Formula; Space group; Theory; Vzz(Mo) [×10²¹ V/m²]; Mo quadrupolar asymmetry parameter ηQ; Magnitude of e²qQ/h at the Mo site [MHz]; Highest ν_NQR(Mo) [MHz]
Mo2Mn4Zn3C3; C2/c; r²SCAN; 5.31; 0.33; 2.83; 0.831